Calculated properties

| compound | case | functional | remark | result |
|---|---|---|---|---|
| the gas-phase oxidative addition Rh(Me-amd)(CO) + SiH2Cl2 → Rh(Me-amd)(SiH2Cl)Cl(CO) | Me-amd: N,N'-dimethylacetamidinate | PBE0-D3(BJ)//ωB97X-D3(BJ) | the same calculation in ωB97M-V missed its lab check on transition metals' reaction enthalpies | enthalpy of reaction at 298 K -142.5 kJ/mol |
| gas-phase ligand exchange WH2Cp2 + AlI3 → WHCp2I + AlHI2 | - | ωB97M-V//ωB97X-D3(BJ) | not checked against measurements | enthalpy of reaction at 298 K 49.6 kJ/mol; molar Gibbs energy change on reaction at 100 °C and a pressure of 1 bar 45.9 kJ/mol; molar Gibbs energy change on reaction at 200 °C and a pressure of 1 bar 44.7 kJ/mol; molar Gibbs energy change on reaction at 300 °C and a pressure of 1 bar 43.4 kJ/mol; molar Gibbs energy change on reaction at 400 °C and a pressure of 1 bar 42.2 kJ/mol |
| gas-phase oxidative addition of HI to IrCl(CO)3 to form IrHClI(CO)3 | - | CCSD(T)//ωB97X-D3(BJ) | the same calculation in ωB97M-V missed its lab check on transition metals' reaction enthalpies; the path may end in a higher isomer of the product | enthalpy of reaction at 298 K -72.7 kJ/mol |
| gas-phase reaction Ru(OH)2F3 + H2O → Ru(OH)3F2 + HF | - | PW6B95-D3(BJ)//ωB97X-D3(BJ) | the same calculation in ωB97M-V missed its lab check on transition metals' reaction enthalpies | enthalpy of reaction at 298 K -24.6 kJ/mol |
| SiCl(CH2)(CH3)2 + OH abstraction channel of the gas-phase O + SiCl(CH3)3 reaction | - | PBE0-D3(BJ)//ωB97X-D3(BJ) | - | enthalpy of reaction at 298 K -9.4 kJ/mol |
| ligand-exchange pathway from TaI5 + BCl3 to TaClI4 + BCl2I in the gas phase | - | PBE0-D3(BJ)//ωB97X-D3(BJ) | not checked against measurements | enthalpy of reaction at 298 K 14.1 kJ/mol |
| gas-phase oxidative addition of GeH4 to Mo(CO)5 to form MoH(GeH3)(CO)5 | - | PW6B95-D3(BJ)//ωB97X-D3(BJ) | the same calculation in ωB97M-V missed its lab check on transition metals' reaction enthalpies; a species has a lower, rearranged form | enthalpy of reaction at 298 K -28.2 kJ/mol |
| gas-phase protolysis Sc(Me-amd)3 + N2H4 → Sc(Me-amd)2(NH2NH) + HMe-amd | HMe-amd: N,N'-dimethylacetamidine, Me-amd: N,N'-dimethylacetamidinate | PW6B95-D3(BJ)//ωB97X-D3(BJ) | the same calculation in ωB97M-V missed its lab check on transition metals' reaction enthalpies | enthalpy of reaction at 298 K 51.9 kJ/mol |
| gas-phase reaction MoO(CH3O)2Cl2 + CH3OH → MoO(CH3O)3Cl + HCl | - | PBE0-D3(BJ)//ωB97X-D3(BJ) | the same calculation in ωB97M-V missed its lab check on transition metals' reaction enthalpies | enthalpy of reaction at 298 K 20.9 kJ/mol |
| gas-phase abstraction Cu(P(CH3)3)(acac) + NH2 → Cu(CH3C(O)CHC(CH2)O)(P(CH3)3) + NH3 | acac: acetylacetonate | r2SCAN-D4//ωB97X-D3(BJ) | the same calculation in ωB97M-V missed its lab check on transition metals' reaction enthalpies | enthalpy of reaction at 298 K -58.6 kJ/mol |
| the gas-phase reaction MoO2(acac)2 + C6H5OH → MoO2(OC6H5)(acac) + Hacac | second reactant: a molecular model of a phenolic hydroxyl; surface modeled: an oxidised carbon mask, or a resist; Hacac: acetylacetone (enol), acac: acetylacetonate | ωB97M-V//ωB97X-D3(BJ) | not checked against measurements | enthalpy of reaction at 298 K 25.2 kJ/mol; molar Gibbs energy change on reaction at 100 °C and a pressure of 1 bar 19.5 kJ/mol; molar Gibbs energy change on reaction at 200 °C and a pressure of 1 bar 18.5 kJ/mol; molar Gibbs energy change on reaction at 300 °C and a pressure of 1 bar 17.6 kJ/mol; molar Gibbs energy change on reaction at 400 °C and a pressure of 1 bar 16.9 kJ/mol |
| the gas-phase protolysis SiF3OCH3 + CH3OH → SiF2(OCH3)2 + HF | - | ωB97M-V//ωB97X-D3(BJ) | - | enthalpy of reaction at 298 K 29.7 kJ/mol; molar Gibbs energy change on reaction at 100 °C and a pressure of 1 bar 35.4 kJ/mol; molar Gibbs energy change on reaction at 200 °C and a pressure of 1 bar 37.4 kJ/mol; molar Gibbs energy change on reaction at 300 °C and a pressure of 1 bar 39.4 kJ/mol; molar Gibbs energy change on reaction at 400 °C and a pressure of 1 bar 41.3 kJ/mol |